When Pt8Ta [I4/mmm] (uniaxial strain ε = -0.8% along [100]) is calculated with PBEsol, the mean atomic volume is 15 A^3/atom.